Simulation summary

Within transition-state theory on HSE06-D3(BJ)//r2SCAN+rVV10, the reaction N-H* + ZrCp(NMe2)3 → N-Zr(C5H5)(NMe2)2* + HNMe2 (first ligand exchange) on α-cristobalite SiO2(101) with 4.9 NH2 per nm² (1.63 nm² cell) (remark: r2SCAN+rVV10 missed its lab check on barriers; the surface is metastable, as it has a lower form) is found to have a log10(k/s⁻¹) from the adsorbed state at 100 °C of 7.1, a log10(k/s⁻¹) from the adsorbed state at 200 °C of 8.2, a log10(k/s⁻¹) from the adsorbed state at 300 °C of 8.9 and a log10(k/s⁻¹) from the adsorbed state at 400 °C of 9.4.
One impact of a neutral 15 eV Ar atom on single-layer WS2 (incident along the normal, aimed at a point 0.1 Å from the highest W atom, on a line that passes 1.77 Å from S at the top and 1.80 Å from S at the top, slab at 0 K, depths below the host's highest atom, negative above it) was studied in r2SCAN molecular dynamics (remark: one trajectory, not a mean), where its projectile kinetic energy E_k at time 74.4 fs equals 2.72 eV, its projectile kinetic energy E_k at time 90.5 fs equals 4.44 eV, its projectile kinetic energy E_k at time 103.9 fs equals 5.27 eV and its projectile kinetic energy E_k at time 116.7 fs equals 5.42 eV.
Within r2SCAN, Ni_Ag in Ag (Fm-3m) (108-site supercell) is found to have a Ni magnetic moment of 0.00 μB.
Within r2SCAN, Hf0.25Zr0.75O2:Ti (Pca2₁, Ti on 6.25% of cation sites) (stress-free, one quasi-random Zr23Hf7Ti2O64 cell, lowest unconstrained path found for polarization reversal in 32 formula units) (remark: not checked against measurements; may be too low; the saddle is unconfirmed) is found to have a ferroelectric switching barrier of 33.2 meV per formula unit.
Within r2SCAN on r2SCAN+rVV10 geometries, a C atom (bonded to 2 O and C) of intact adsorbed acetic acid on bare zinc-blende ZnS(110) (coverage 0.82 per nm²) is found to have a net Bader charge of the carbon atom in the ground state of 1.62 e.
V_O near the interface of amorphous Al2O3 deposited on monolayer MoS2 (3.8 Å into the amorphous Al2O3 from interface 2, at a site bonded to 3 Al) was studied in HSE06+D3(BJ) (remark: one site in one model; a nearby site is lower; a lower state of another sort isn't counted; not converged with the cell's size; a lower structure may be missing; this method missed its lab check; includes rebonding), where its Franck–Condon level for the +1 → +2 charge change, measured up from the VBM of monolayer MoS2 equals 1.37 eV, its energy gained by relaxing the defect in charge state +2 from the geometry of charge state +1 equals 0.70 eV and its configuration coordinate displacement ΔQ for the +2/+1 transition equals 3.5 amu^½ Å.
Within r2SCAN on r2SCAN+rVV10 geometries, a C atom (in C8H19N2Ta; bonded to 3 H and C; one of 5 alike) of the adsorbed product of the step O-H* + O-Ta(NtBu)(NEt2)2* → (O)2Ta(NtBu)(NEt2)* + HNEt2 (earlier: Ta(NtBu)(NEt2)3 binds at O-H and loses NEt2 as HNEt2) on non-crystalline Ta2O5 carrying 4.7 OH per nm² of surface (coverage 0.79 per nm²) (remark: one small patch, and a learned potential made the glass; the surface is metastable, as it has a lower form; the product may have lower forms) is found to have a net Bader charge of the carbon atom in the ground state of 0.05 e, a C Bader charge (core-hole state, incl. hole charge) of -1.09 e, an adsorbate's uptake of Bader electrons in response to core ionisation (overstates the charge transfer) of 0.11 and a peak-to-peak variation of the initial-state carbon 1s shift among like atoms of 0.29 eV.
the reaction CCHCHCHCC* + O* → CCCHCHCC* + OH* on the Rh(100) surface was studied in r2SCAN+rVV10//rev-vdW-DF2 (remark: not checked against measurements), where its reaction energy relative to isolated adsorbed species, without coadsorbate interactions equals -0.32 eV.
Within r2SCAN, He_i in Ti (P63/mmc) (most stable site, He next to 3 Ti) (remark: rough, from a coarse k-mesh) is found to have an Ω_rel of 7.7 Å³.
Within RPBE on r2SCAN+rVV10 geometries, a short-circuited Mo(110)/Hf0.5Zr0.5O2(001)/Mo(110) capacitor with a polar Pca2_1 film (8 cation planes thick, ordered alloy, bcc Mo strained to fit the film, abrupt single-domain model, polarization counted from cubic fluorite, with 1/2 F added for each outermost cation at its top interface, at the top electrode) (remark: the same calculation in r2SCAN+rVV10 missed its lab check; includes any change in the interface's bonding) is found to have a change in the interfacial barrier E_C − E_F on ferroelectric switching (P away from minus toward the electrode) of -0.48 eV.
Within ωB97M-V//ωB97X-D3(BJ), the gas-phase dissociative electron attachment e⁻ + P(SiMe3)Cl2 → PCl2 + SiMe3⁻ (remark: not checked against measurements) is found to have a thermochemical threshold at 0 K of 2.06 eV.
A C atom (bonded to 1 N at 1.43 Å and 3 C at 1.64 to 1.69 Å; bonded to the added N; 0.9 Å into the 4H-SiC from the interface at the Si face (0001) of 4H-SiC) at a regular C-C bond with added NH (charge 0; 0.1 Å into the 4H-SiC from the interface at the Si face (0001) of 4H-SiC) in a stack of SiO2 on the polar faces of 4H-SiC (model 4) was studied in r2SCAN ΔSCF on HSE06 geometries (remark: atoms' shifts narrowly missed their lab check; one small model of the interface; a bond of the stack has broken; the named bond stays whole, and another breaks), where its C 1s binding energy shift with respect to the average in the interior of defect-free 4H-SiC equals 3.63 eV.